DFT results

With DFT-HSE06, we obtain for O on N's site in a stack of monoclinic HfO2(010) between TiN(001) electrodes with 3.7 more O per nm² (4.2 Å inside the electrode from interface 1, at a site bonded to 6 Ti, 9.4×10¹³ per cm²) (remark: one site in one model; only its sign was checked against measurements) a shift in electron barrier height (positive if the EWF increases) of 0.05 eV.